DFT results

GGA-PBEsol run on Co (P63/mmc), randomly placed interstitial B atoms, 6.2 per 100 lattice sites, begun with parallel moments (remark: many defects may have changed form on relaxing; not fully relaxed) finished: density of states at the Fermi level = 0.87 states/(eV atom)
GGA-PBEsol run on tetragonal copper dialuminide (CuAl2) (I4/mcm, No. 140), random distribution of Si on the Al sublattice, concentration 9% on the aluminum sublattice, 6.2 per 100 sites overall finished: density of states at the Fermi level = 0.31 states/(eV atom)
GGA-PBEsol run on cubic elemental tantalum (Ta) (Im-3m, No. 229), random distribution of Ti on the Ta sublattice, defect-to-lattice-site ratio 25.0:100 finished: density of states at the Fermi level = 1.6 states/(eV atom)
GGA-PBEsol run on Al2La (Fd-3m), antisite disorder, long-range order parameter 0.01, where 1 is ordered and 0 random (remark: the lattice partly rebuilt itself on relaxing; a cell changed shape, which a film might not allow; not fully relaxed) finished: density of states at the Fermi level = 0.63 states/(eV atom), energy above the perfect crystal = 0.254 eV/atom
r²SCAN on PBEsol geometries run on orthorhombic YAl (Cmcm, No. 63), random distribution of Al on the Y sublattice, concentration 12% on the yttrium sublattice, 6.2 per 100 sites overall (remark: even the perfect host changes shape in PBEsol, so it may not keep this structure; the lattice partly rebuilt itself on relaxing; a cell changed shape, which a film might not allow) finished: density of states at the Fermi level = 0.75 states/(eV atom)
LDA on PBEsol geometries run on orthorhombic rhodium monosilicide (RhSi) (Pnma, No. 62), antisite mixing between the sublattices, chemical long-range order 0.50 on a scale from 0 for random to 1 for ordered (remark: the lattice partly rebuilt itself on relaxing; a cell changed shape, which a film might not allow; not fully relaxed) finished: density of states at the Fermi level = 0.38 states/(eV atom), energy above the perfect crystal = 0.284 eV/atom
r²SCAN run on TaN (P-6m2), free-standing 0.72 nm thick (0001) film, 5 atomic layers, both faces Ta-terminated, with 6.7 F atoms/nm² adsorbed in an ordered layer on the top face (remark: magnetic here, unlike the bulk, perhaps spuriously; functionals differ widely on its moments; not relaxed again in its lowest spin state; another spin state competes) finished: density of states at the Fermi level (per atom of the conductor) = 0.306 states/(eV atom)
PBEsol on rescaled r²SCAN geometries run on CoSi (P213), free-standing 1.75 nm thick (100) film, 32 atomic layers, both faces Co/Si-terminated and cut 0.87 Å above the next Co/Si layer, with 5.2 F atoms/nm² adsorbed in an ordered layer on the top face (remark: functionals differ widely on its moments) finished: density of states at the Fermi level (per atom of the conductor) = 0.481 states/(eV atom)